## MnFe3 (I4/mmm), (100) surface, 6.9 Å film
GGA-PBEsol results
remark: doubtful
WF: 4.80 eV

## BaZnGa2Al (I-4m2), neutral missing Ba atom, 25-atom cell, from the pure elements
HSE results
remark: doubtful: it includes the strain energy of another functional's geometry
E_f: 3.41 eV

## CaCdV2O7 (C2)
GGA-PBEsol results
bulk modulus K: 84 GPa

## Ti3WNi2 (P4/mmm), (110) surface plane, 4.4 Å film
r²SCAN results
WF: 4.21 eV

## triiron aluminide (Fe3Al) (Fm-3m)
r²SCAN results
DOS within ~0.4 eV of E_F: 0.754 states/eV per atom
spin polarization P close to the Fermi level: -54.03 %
maximum local spin moment: 2.502 μB
experiment: ordered moment 2.14 μB (ordered bcc, for Fe, Fe site with eight Fe neighbours)

## YZr3N4 (Pm-3m), neutral C interstitial defect, 32-atom cell
HSE results
DOS within ~0.4 eV of E_F: 0.209 states/eV per atom

## NiCo2Pt (P3m1)
TM results
DOS within ~0.4 eV of E_F: 0.951 states/eV per atom
spin polarization P close to the Fermi level: -63.87 %
maximum local spin moment: 1.825 μB

## stannite Cu2HgSiTe4
GW (G0W0@r²SCAN) results
calculated largest eigenvalue gap in the neighborhood of the Fermi level: 0.401 eV
calculated energy separation between the highest filled and lowest empty states: 0.401 eV

## ScPt2Si (Cmcm)
MS1 results
DOS within ~0.4 eV of E_F: 0.274 states/eV per atom

## Sn2SSe3 (P2/m), sheet, 1 layer
HSE results
calculated direct gap E_g,dir: 1.700 eV

## Ca3Ir2Si4 (C2/m), Ca-site Ta (8-fold site), 1 in 9
r²SCAN+rVV10 results
DOS within ~0.4 eV of E_F: 0.393 states/eV per atom

## BaSr2In3, film with its surfaces parallel to the (101) planes, about 8 Å thick ({310} on the underlying cubic axes), with Al for the outermost In
r²SCAN results
remark: doubtful
WF: 2.92 eV

## InGaTe3 (C2), (100) surface, 19.1 Å film
HISS+SOC results
remark: doubtful: the cell's symmetry or starting geometry may have kept it from a lower structure
electron affinity (EA): 4.48 eV

## ZrAg5 (C2/m), (110) surface, 11.0 Å film
SCAN+rVV10 results
remark: doubtful: it includes the strain energy of another functional's geometry
E_surf: 1.57 J/m^2

## Ga2SiS (I-42d)
GGA-PBEsol results
volume per atom: 21.3 Å3/atom

## Nb5Se4 (I4/m), Br substituting for Se, 1 in 12
GGA-PBEsol results
energy of substitution: 1.48 eV

## SrCoSeO6 (P312), neutral Co interstitial, 27-atom cell, from the pure elements
GGA-PBEsol results
E_f: -2.16 eV

## Ti2SnPtSe8 (C2/m), isolated sheet, 2 layers
HSE06+D3 results
IP: 5.92 eV

## ScHfPd6 (P4/mmm)
GGA-PBEsol results
calculated energy band gap: 0.00 eV

## ordered Ga0.8Al0.2P0.2Sb0.8 (Cm)
GGA-PBEsol results
DOS within ~0.4 eV of E_F: 0.053 states/eV per atom

## ScAsTe (P4/nmm), (100) surface plane, 5.8 Å film
r²SCAN results
WF: 4.72 eV

## Mg4FeRh5 (P4/mmm), (101) surface plane, 12.0 Å film
r²SCAN results
remark: doubtful
net magnetization: 0.44 μB per atom

## BaCaAg2SeTeF2 (Imm2)
SevenNet-l3i5 (machine-learned potential) results
shear modulus (VRH average): 15.64 GPa
modulus of elasticity (Hill average): 41.93 GPa
highest phonon frequency at q = 0 for the cell used in the calculation: 315.0 cm-1
mixing enthalpy with respect to P4mm Ba2Ag2SeTeF2 and P4mm Ca2Ag2SeTeF2: 12.88 meV atom⁻¹
ν_VRH: 0.341
isotropic aggregate V_P: 3.330 km/s

## ordered Hf0.25Ti0.75O2 (Cm), neutral missing O atom (site 5 of 8), 36-atom cell, from the pure elements
HSE results
remark: doubtful: it includes the strain energy of another functional's geometry
E_f: 6.22 eV